First-principles data

Crystal	Symmetry	System	Theory	Remark	Result
adsorbate-free Cu(111)	-	surface Cu atom (bonded to 9 Cu, and to O of the adsorbate; 0.1 Å above the adsorbate-free surface's top heavy atom) beside intact adsorbed POCl3, coverage 1.14 × 10¹⁴ cm⁻²	RPBE ΔSCF on r²SCAN+rVV10 geometries	its lab check passed, but had no case like this; at best metastable, as a reacted form is lower	Cu 2p3/2 core-level binding energy relative to E_F (calibrated against one experimental peak) 932.46 eV; E_B(Cu 2p3/2) − E_B(substrate Cu 2p3/2) -0.35 eV
gas-phase ligand-exchange reaction HfF4 + SiH2I2 → HfF3I + SiH2FI	-	-	transition-state theory with Eckart tunneling on ωB97M-V//ωB97X-D3(BJ)	not checked against measurements	common logarithm of the high-pressure limiting rate coefficient in cm³ molecule⁻¹ s⁻¹ at 100 °C -19.3; common logarithm of the high-pressure limiting rate coefficient in cm³ molecule⁻¹ s⁻¹ at 200 °C -18.3; common logarithm of the high-pressure limiting rate coefficient in cm³ molecule⁻¹ s⁻¹ at 300 °C -17.6; common logarithm of the high-pressure limiting rate coefficient in cm³ molecule⁻¹ s⁻¹ at 400 °C -17.1
clean GaAs(110)	-	reaction InMe3 → InMe2* + Me* (dissociative adsorption), in-plane supercell area 1.35 nm²	rev-vdW-DF2//r²SCAN+rVV10	not checked against measurements	adsorption energy before reaction (negative if bound) -0.87 eV; reaction energy from separated reactants to product -1.49 eV
In4AsP3	P-43m	point defect Te_P, ordered alloy	r²SCAN+rVV10 with HSE06 band edges	this method missed its lab check	maximum stable charge state 1 e; lowest value of q among the stable charge states 0.00 e